compound; functional; remark; result
V₂B₃(111) [Cmcm]/SnS₂(0001) [P3̄m1] stack; r2SCAN+rVV10; -; "minimum interfacial distance 1.79 Å; interface dipole -0.874 eV"
ZnS(110) [F4̄3m]/ThO₂(110) [Fm3̄m] stack; r2SCAN+rVV10 with HSE06 band edges; -; "valence band offset of ZnS with respect to ThO₂ 1.69 eV; conduction band offset of ZnS with respect to ThO₂ -0.940 eV"
TiW(110) [Fd3̄m] [bcc (110)]/Cu₂GeSe₃(010) [Cc] stack, fit 2; r2SCAN+rVV10; -; "minimum interfacial distance 2.49 Å; interface dipole -0.0965 eV"
Pm-3m Cu3Au(110) on I41/amd ScVO4(101); r2SCAN+rVV10; this method failed a lab check: work of separation; W_sep 1.17 J/m2
PdSe₂/ZrSeS bilayer; r2SCAN+rVV10 with HSE06 band edges; this method failed a lab check: barrier for holes; valence band offset of ZrSeS with respect to PdSe₂ -0.201 eV
R-3m LiRhO2(0001) on F-43m GaP(110); r2SCAN+rVV10; -; "W_sep 0.490 J/m2; minimum interfacial distance 2.49 Å; interface dipole -1.18 eV"
Cu(111) on PbWO4(101) (scheelite structure); r2SCAN+rVV10; -; interface spacing 2.21 Å
RbI(100) [Fm3̄m]/NaN₃(011̄2) [R3̄m] stack; r2SCAN+rVV10 with HSE06 band edges; -; "valence band offset of RbI with respect to NaN₃ 0.366 eV; conduction band offset of RbI with respect to NaN₃ -0.264 eV"
NdGa₂(101̄1) [P6/mmm]/Mg(0001) [P6₃/mmc] stack; r2SCAN+rVV10; -; "W_sep 1.60 J/m2; minimum interfacial distance 2.71 Å; Φ(NdGa₂) − Φ(Mg) 0.0573 eV"
Mg₂Sn(111) [Fm3̄m]/Bi₂GeTe₄(0001) [R3̄m] stack; r2SCAN+rVV10; -; "W_sep 0.440 J/m2; minimum interfacial distance 2.89 Å; interface dipole -0.662 eV"
AlTa/HfO₂ gate stack; r2SCAN with HSE06 band edges; "a learned potential made the glass; doubtful"; Schottky barrier Φp 4.33 eV
P4bm Ba2TiSi2O8(100) on P63mc BeO(10-10); r2SCAN+rVV10; -; "W_sep 0.981 J/m2; minimum interfacial distance 1.58 Å; interface dipole -1.32 eV"